First-principles data

According to r²SCAN, scandium rhenium silicide (Sc2ReSi2) in C2/m has a net magnetic moment μ of 0.00 μB per atom.
According to r²SCAN, the (10-11) facet of Th-Mn-Ga-Sn compound ThMn6Ga2Sn4 in P6/mmm has a specific surface energy of 1.08 J m⁻².
Experiment gives MgTiO3 (R-3) a refractive index of 2.19 (geikielite (hexagonal), mean index). At the r2SCAN, of the electrons alone, at long wavelengths level, geikielite (MgTiO3) shows a birefringence Δn of 0.272 and a refractive index of 2.094.
According to r²SCAN, the (210) surface of orthorhombic MgGeN2 in Pna21 has a specific surface energy of 2.01 J m⁻².
According to r²SCAN, La5CO4 in Immm has a cell volume per atom of 17.9 A^3/atom.
At the HSE level, cadmium indium tin arsenide (CdIn2SnAs4) in I-42m shows a theoretical energy gap of 0.34 eV.
According to r2SCAN+rVV10, ZnAl2Se2S2(100) in C2 has a specific surface energy of 0.74 J m⁻².
According to r²SCAN, iron germanide (Fe5Ge) in P-3m1 has a net magnetic moment μ of 2.14 μB per atom.